First-principles data

trigonal ordered W0.5Mo0.5S0.5Te1.5 in P3m1 (uniaxial [1-100] strain of -1.2%) was studied in DFT-LDA, where its computed minimum vertical band gap equals 0.357 eV.
A two-dimensional crystal of HfPtSe2Te2 (biaxial strain ε∥ = +1.5%) was studied in HSE06@PBE, where its computed minimum vertical band gap equals 1.246 eV.
Within r²SCAN, hexagonal ordered Ga0.5Al0.5N in P-6m2 is found to have a computed minimum vertical band gap of 2.388 eV.
tetragonal Pb2HfSnO6 in P4/mmm was studied in PBE0, where its computed minimum vertical band gap equals 4.327 eV.